DFT results

| Formula | Symmetry | Case | Theory | Remark | Substitution energy [eV] |
|---|---|---|---|---|---|
| Ta2RhC | R-3m | V substituting for Ta, 1 in 14 | r2SCAN+SOC | doubtful: it includes the strain energy of another functional's geometry | 0.23 |
| tetragonal Pd<sub>9</sub>Au<sub>2</sub>Zn | P4/mmm | Ag dopant on a Pd site (Ag<sub>Pd</sub>) (site 2 of 4), site fraction 1/36 | PBEsol | - | -0.06 |
| orthorhombic Ca<sub>2</sub>Ir<sub>4</sub>ZnGe<sub>3</sub> | C222 | Si dopant on a Ge site (Si<sub>Ge</sub>) (5-fold site), site fraction 1/9 | BEEF-vdW | doubtful: it includes the strain energy of another functional's geometry | -0.84 |
| SrVCoP2 | I-4m2 | Mn substituting for Co, 1 in 5 | r2SCAN | - | -0.04 |
| cubic titanium disulphide | Fd-3m | Ba dopant on a Ti site (Ba<sub>Ti</sub>), site fraction 1/16 | PBEsol | doubtful | 2.46 |
| rhombohedral Ta<sub>2</sub>W<sub>5</sub> | R-3m | Hf dopant on a W site (Hf<sub>W</sub>) (next to 4 Ta and 4 W), site fraction 1/20 | r2SCAN | - | 0.77 |
| trigonal Y<sub>3</sub>AuAl<sub>3</sub>Ge<sub>2</sub> | P31m | Lu dopant on an Y site (Lu<sub>Y</sub>), site fraction 1/9 | r2SCAN | - | 0.22 |
| monoclinic TaMo<sub>4</sub>S<sub>6</sub>Se<sub>4</sub> | Cm | P dopant on a Se site (P<sub>Se</sub>) (site 2 of 4), site fraction 1/8 | PET-OMat-S (machine-learned potential) | doubtful: it includes the strain energy of another functional's geometry | 1.09 |
| orthorhombic ordered In<sub>0.25</sub>Ga<sub>0.25</sub>Al<sub>0.5</sub>P | Pmm2 | Ru dopant on a Ga site (Ru<sub>Ga</sub>), site fraction 1/4 | r2SCAN | - | 2.07 |
| hcp Al | P63/mmc | Pb substituting for Al, 1 in 48 | AM05 | doubtful | 1.46 |
| rhombohedral CaPdCuZn | R3m | Sr dopant on a Ca site (Sr<sub>Ca</sub>), site fraction 1/8 | SOGGA | doubtful: it includes the strain energy of another functional's geometry | 0.11 |
| anti-CdI2-type dititanium monoxide | - | Bi dopant on a Ti site (Bi<sub>Ti</sub>), site fraction 1/18 | LDA | doubtful: it includes the strain energy of another functional's geometry | 3.75 |
| monoclinic Cu<sub>2</sub>In<sub>2</sub>Sb | C2/m | Ni dopant on a Cu site (Ni<sub>Cu</sub>), site fraction 1/12 | LDA | doubtful: it includes the strain energy of another functional's geometry | -0.41 |
| orthorhombic ordered In<sub>0.75</sub>Ga<sub>0.25</sub>P<sub>0.75</sub>As<sub>0.25</sub> | Amm2 | Zn dopant on a Ga site (Zn<sub>Ga</sub>), site fraction 1/4 | HSE06 | doubtful: it includes the strain energy of another functional's geometry | 1.19 |
| tetragonal TaAu<sub>4</sub> | I4/mmm | Nb dopant on a Ta site (Nb<sub>Ta</sub>), site fraction 1/5 | r2SCAN+D3(BJ) | - | -0.20 |
| wurtzite gallium monophosphide | P6<sub>3</sub>mc | Ta dopant on a Ga site (Ta<sub>Ga</sub>), site fraction 1/18 | HSE06 | doubtful: it includes the strain energy of another functional's geometry | 2.11 |
| Mg3Pd4Sb | R-3m | As substituting for Sb, 1 in 4 | PET-MAD-S 1.6 (machine-learned potential) | - | 0.43 |
| monoclinic Cu<sub>2</sub>CdGeSTe<sub>3</sub> | Cm | Br dopant on a Te site (Br<sub>Te</sub>) (site 1 of 2), site fraction 1/12 | PBEsol | - | 0.00 |
| monoclinic SnPtS<sub>3</sub>Te | Cm | As dopant on a Te site (As<sub>Te</sub>) (site 1 of 2), site fraction 1/4 | r2SCAN | doubtful: it includes the strain energy of another functional's geometry | 0.55 |
| orthorhombic ordered AlP<sub>0.125</sub>As<sub>0.75</sub>Sb<sub>0.125</sub> | Pmm2 | Se dopant on a Sb site (Se<sub>Sb</sub>), site fraction 1/4 | PBEsol | doubtful | -0.72 |
| monoclinic ordered In<sub>0.5</sub>Al<sub>0.5</sub>Se | Cc | As dopant on a Se site (As<sub>Se</sub>) (site 2 of 2), site fraction 1/16 | TM | doubtful: it includes the strain energy of another functional's geometry | 1.43 |
| GaAl2N3 | P4/nmm | P substituting for N (next to 5 Al and 1 Ga), 1 in 24 | LDA | doubtful: it includes the strain energy of another functional's geometry | 5.88 |
| rhombohedral ordered CdS<sub>0.75</sub>Te<sub>0.25</sub> | R3m | As dopant on a S site (As<sub>S</sub>) (site 2 of 3), site fraction 1/12 | SOGGA11 | - | 2.08 |
| cubic Ba<sub>2</sub>LaRhO<sub>6</sub> | Fm-3m | S dopant on an O site (S<sub>O</sub>), site fraction 1/18 | r2SCAN | - | 2.49 |
| tetragonal Zr<sub>2</sub>IrCo | P4/mmm | Ti dopant on a Zr site (Ti<sub>Zr</sub>), site fraction 1/16 | HSE06 | not the ground state | 0.18 |
| ST12 germanium | - | Bi at a substitutional site (Bi<sub>Ge</sub>) (site 1 of 2), site fraction 1/48 | PBEsol | - | 0.87 |
| Bi2Ge3O9 | P63/m | In substituting for Ge, 1 in 6 | PBEsol | - | 2.68 |
| trigonal Co<sub>2</sub>In<sub>3</sub> | P-3m1 | Ni dopant on a Co site (Ni<sub>Co</sub>), site fraction 1/12 | HSE06 | doubtful: it includes the strain energy of another functional's geometry | -2.56 |
| Ni5GaBi | P4/mmm | Sn substituting for Bi, 1 in 4 | vdW-DF2 | doubtful: it includes the strain energy of another functional's geometry | -0.66 |
| cubic Ti<sub>4</sub>P<sub>3</sub> | I-43d | S dopant on a P site (S<sub>P</sub>), site fraction 1/12 | PBEsol | - | -0.05 |
| Li2CuAs | P-3m1 | Na substituting for Li, 1 in 36 | PBEsol | - | 0.82 |
| orthorhombic ordered Cd<sub>0.5</sub>Zn<sub>0.5</sub>Se<sub>0.5</sub>Te<sub>0.5</sub> | I2<sub>1</sub>2<sub>1</sub>2<sub>1</sub> | Bi dopant on a Se site (Bi<sub>Se</sub>) (site 2 of 2), site fraction 1/8 | PET-OMat-S (machine-learned potential) | - | 2.10 |